Simulation summary

CdSnSe₂ [#99] | LDA (remark: doubtful: it includes the strain energy of another functional's geometry) | enthalpy of formation: -0.2 eV per atom